DFT results

| Crystal | Symmetry | Case | Functional | Remark | Result | experiment |
|---|---|---|---|---|---|---|
| ordered Mg0.75Cd0.25Se | R-3m | in the Mg3ZnSe4 lattice | PBEsol | - | low-frequency dielectric constant 17 | - |
| SrPt2Cu3 | P6/mmm | in the SrPt2Au3 lattice | BEEF-vdW | without LO-TO splitting | ω_max(Γ) 131 cm⁻¹ | - |
| ZnIn2Se4 | P-42m | +2% biaxial strain in the (001) plane | PET-OMat-S (machine-learned potential) | - | minimum optical phonon frequency ω_min at the Γ point (imaginary modes negative) 58.96 cm⁻¹ | - |
| SnBr2 | C2/m | external pressure of 6 GPa | r2SCAN+rVV10 | - | lattice parameter a 11.99 angstrom; unit-cell parameter b 4.195 angstrom; cell parameter along the c axis 9.453 angstrom; density ρ 5.838 g/cm³; average nearest-neighbor distance ⟨dNN⟩ 2.829 angstrom; shortest Sn–neighbor distance in the first coordination shell 2.782 angstrom | SnBr2 (Pnma) at ambient pressure: density = 4.92 g/cm³ |
| Rh2PtCuAl4 | C222 | - | MACE-MPA-0 (machine-learned potential) | - | GH 76.61 GPa; modulus of elasticity (Hill average) 200.1 GPa; ν (Hill average) 0.306; aggregate compressional wave velocity VP 5.667 km/s; polycrystalline shear wave velocity 2.998 km/s; θD^el 414.6 K | - |
| SnGe4C | I-4m2 | external pressure of 3 GPa | HISS | - | average DOS within approximately ±0.2 eV of the Fermi level 0.025 states/eV per atom | - |
| Hf3Se4Te2 | C2/m | (100)-plane biaxial strain: -1.5% | r2SCAN+D3(BJ) | without LO-TO splitting | ω_max(Γ) 216 cm⁻¹ | - |
| SrBiSbSnO6 | R3 | - | r2SCAN | doubtful | direction-averaged hole mass mh (harmonic mean) 5.689 m₀ | - |